When oxygen-vacancy–nitrogen complex near the interface of an amorphous Al2O3 film on amorphous InGaZnO4 (depth in a-Al2O3 = 2.0 Å, relative to interface 2) is calculated with TASK (remark: one site in one model; the glass itself may hold the carrier; its depth differs with its charge; the same calculation in HSE06 missed its lab check), the Et − Ev (+2/+1), a-InGaZnO4 is 0.39 eV and the Et − Ev (+1/0), a-InGaZnO4 is 0.92 eV.
We ran HSE06 on an O vacancy with added NH near the interface of amorphous SiO2 on amorphous InGaZnO4 (depth in a-InGaZnO4 = 1.3 Å, relative to interface 1) (remark: one site in one model; a metastable level; the glass itself may hold the carrier; includes a wider rearrangement of the stack; this method missed its lab check) and found that its Et − Ev (+1/0), a-InGaZnO4 is 0.91 eV.
When O_i near the a-HfO2/a-InGaZnO4 interface (z = 3.9 Å into a-HfO2 (z = 0 at interface 1), bonding neighbors: q = +2, 3 Hf + 1 O, and q = -2, 3 Hf) is calculated with HSE06 (remark: one site in one model; a metastable level; the glass itself may hold the carrier; includes a wider rearrangement of the stack; the defect moves or rebonds away from this site; not converged with the cell's size; its depth differs with its charge; this method missed its lab check), the Et − Ev (0/-2), a-InGaZnO4 is 1.84 eV, the Et − Ev (-1/-2), a-InGaZnO4 is 0.96 eV, the thermodynamic transition level (-1/-2), energy below the conduction band minimum of amorphous InGaZnO4 is 1.66 eV, the Et − Ev (-1/-2), a-HfO2 is 0.59 eV and the thermodynamic transition level (-1/-2), energy below the conduction band minimum of amorphous HfO2 is 4.96 eV.